Simulation summary

beta-gallium sesquioxide (C2/m, #12), Zn-Mg pair (Zn_Ga–Mg_Ga), charge -1, spin 1/2, on the Ga site with 4 O at a mean 1.84 Å and the Ga site with 6 O at a mean 2.00 Å, about C1 symmetry, nucleus: Ga with 6 O at 1.94 to 2.10 Å, 3.4 Å from the atom with the most spin / HSE06 / ⁶⁹Ga nuclear quadrupole coupling eQV_zz/h: -13.4 MHz / asymmetry parameter η: 0.36 / integrated spin magnetization in the atom's Voronoi volume: -0.001 electrons / s contribution to the site's PAW-sphere spin magnetisation: -0.001 electrons / local p-channel spin population (PAW-sphere projection): -0.001 electrons
wurtzite gallium mononitride, S-Mn pair (S_N–Mn_Ga), charge 0, spin 5/2, about Cs symmetry, nucleus: Ga with 3 N at 1.91 to 1.92 Å and 1 S at 2.23 Å, 3.72 Å from the atom with the most spin, mean of 2 alike / r²SCAN on HSE06 geometries / ⁶⁹Ga nuclear quadrupole coupling eQV_zz/h: 33.2 MHz / integrated spin magnetization in the atom's Voronoi volume: 0.008 electrons